Calculated properties

Sb₅Se₈ (F4̄3m, no. 216), (100) face; r2SCAN+rVV10; work function: 4.79 eV